Calculated properties

An ultrathin sheet of 1T-tin disulfide (number of layers: 5) was studied in LDA, where its E_vac − E_VBM equals 6.7 eV. Experiment gives SnS2 (P-3m1) an ionisation energy of 6.54 eV.
The (11-20) surface of trigonal Si2GeSn [P3m1, trigonal] (H-terminated 4.0 Å slab) was studied in LDA, where its E_vac − E_VBM equals 5.6 eV.
Within SevenNet-0 (machine-learned potential), tetragonal NbTaLi2O6 [I4mm, tetragonal] is found to have a largest normal-mode wavenumber at the simulation cell's Brillouin-zone center of 933.6 cm-1.
Within PBE, a (101) film of MnFe (about 8 Å thick ({111} on the underlying cubic axes), with Co for the outermost Mn) (remark: doubtful: the cells may be in different spin or electronic states, so their differences needn't come from the stated change) is found to have a density of states within about 0.2 eV of the Fermi energy of 1.376 states/eV per atom.
The (11-20) surface of BiInAsSb [R3m] (6.2 Å film) was studied in PBE, where its surface formation energy equals 0.3 J/m2.
tetragonal PtAg [P4/mmm, tetragonal] was studied in PBEsol, where its density of states within about 0.4 eV of the Fermi energy equals 0.711 states/eV per atom, its Drude ħω_p (rms average over x, y and z) equals 6.901 eV, its ħω_p,ab equals 7.625 eV, its c-axis unscreened plasma energy equals 5.159 eV, its orientationally averaged ρλ figure of merit equals 8.256 10⁻¹⁶ Ω m² and its basal-plane ρλ equals 6.733 10⁻¹⁶ Ω m².
Within r2SCAN+D3(BJ), an ultrathin sheet of monoclinic Sb4Se3Te3 [C2/m, monoclinic] (number of layers: 2) is found to have a direction-averaged hole mass m_h (harmonic mean) of 0.396 m0.
tetragonal YGdN2 [P4/mmm, tetragonal] was studied in LDA, where its net spin moment equals 1.7 μB per atom.
Within PBE, the (1 0 0) surface of orthorhombic Zn5S2Se2Te [Imm2, orthorhombic] (thickness t = 8.0 Å) is found to have an E_vac − E_VBM of 5.1 eV.
rhombohedral Sc2Se2Te [R-3m, rhombohedral] was studied in r2SCAN (remark: doubtful: it includes the strain energy of another functional's geometry), where its E_form equals -1.7 eV atom⁻¹.
Within r2SCAN, the (0 0 1) surface of cubic NiS (nickel(II) sulfide) [Fm-3m, cubic] (thickness t = 14.0 Å) is found to have a work function of 5.3 eV.
Within LDA, orthorhombic GaAlIn6Te8 [Amm2, orthorhombic] (remark: doubtful: the gap is so narrow that the bands may be crossed or inverted) is found to have a theoretical energy gap of 0.1 eV.
In2AlAs3 [I-4m2] was studied in PBE+D3, where its theoretical maximum bandgap in the neighbourhood of the Fermi energy equals 0.472 eV and its theoretical energy gap between occupied and unoccupied states equals 0.472 eV.
cubic ScHf3N4 [Pm-3m, cubic] was studied in r2SCAN (remark: doubtful), where its density of states within about 0.4 eV of the Fermi energy equals 0.255 states/eV per atom.
The (11-20) surface of rhombohedral ZnCdS2 [R3m, rhombohedral] (thickness t = 8.0 Å) was studied in WC, where its electron affinity equals 3.8 eV.
An ultrathin sheet of trigonal RhAsI [P3m1, trigonal] (number of layers: 3) was studied in LDA (remark: doubtful), where its work function equals 4.7 eV.